Simulation summary

Task: estimate the GW (G0W0@r²SCAN) result for Ba2BiCl [R-3m].
Answer: calculated smallest valence-to-conduction band gap at the same k-point 1.915 eV

Q: What does GGA-PBEsol give for BaGeAs2O8 [C2/m] ((001) in-plane biaxial strain of -1.6%)?
A: The calculated smallest valence-to-conduction band gap at the same k-point is 2.979 eV.